Simulation summary

| crystal | space group | system | theory | remark | result |
|---|---|---|---|---|---|
| YAl3N4 (yttrium aluminum nitride) | Cm | Ba at the Y position (BaY), an ordered alloy | DFT (r2SCAN) | - | Bader charge of the Ba atom (defect charge +1) 1.35 e; Bader charge of the Ba atom (defect charge 0) 1.29 e; Bader charge of the Ba atom (defect charge -1) 1.23 e |
| c-boron phosphide | - | Ba at the B position (BaB) | DFT (r2SCAN) | this charge state isn't settled | Bader charge of the Ba atom (defect charge +2) 1.16 e |